Computed values

formula  symmetry  case  functional  result
rhombohedral Yb2Au3Sn2 intermetallic  No. 166  -  r2SCAN+rVV10  shear modulus 30 GPa; Young's modulus 80 GPa
monoclinic lithium chromium vanadium oxide Li3CrV2O6  No. 12  -  r2SCAN+U  free energy of adsorbed OH -0.10 eV; overpotential of oxygen evolution 1.73 V; free energy of the step from OH to O 0.12 eV; distance from 1.6 eV of the free energy of the step from OH to O 1.48 eV
Cu2CdSiSe3S  Cm  -  r2SCAN+rVV10  volume 21.2 Å³/atom
tetragonal lithium yttrium telluride LiY3Te4  No. 139  (100) slab  RPBE  adsorption energy of N by RPBE 0.46 eV
monoclinic TiV intermetallic  No. 11  -  r2SCAN+rVV10  net moment 0.00 μB/atom
tetragonal cadmium beryllium sulfide Cd3BeS4  No. 121  -  r²SCAN  energy of formation -0.89 eV/atom
Ta4CoC2  P-3m1  (0001) surface, slab: large  r²SCAN  adsorption energy of O by r2SCAN -2.70 eV
orthorhombic barium strontium gold nitride BaSrAuN  No. 63  -  r²SCAN  energy of formation -0.75 eV/atom
orthorhombic PuI3 (plutonium triiodide)  No. 63  -  r2SCAN+rVV10  volume 37.5 Å³/atom
Si3C  P-4m2  (101) surface  r2SCAN+rVV10  surface energy 0.91 J/m2
orthorhombic lanthanum tin hydride LaSnH  No. 63  -  RPA on RPBE's orbitals, for r2SCAN's lowest face  surface energy by the RPA 0.96 J/m²
orthorhombic Co2Si (dicobalt silicide)  No. 62  interstitial O (O_i)  r²SCAN  binding energy of one added O atom 0.17 eV; volume that one added O atom takes up 10.4 Å³; change of the cell's net moment with one O atom added 1.34 μB
Zn15RhO16  Cm  -  r²SCAN  volume 12.0 Å³/atom
triclinic zinc niobium selenide ZnNb12Se16  No. 2  -  r2SCAN+rVV10  bulk modulus 83 GPa
cubic GdYAl4 intermetallic  No. 216  (331) slab  r²SCAN  surface energy 1.41 J/m2
NaAg7Ta4Nb4O24  I4mm  -  HSE06  energy of formation -2.08 eV/atom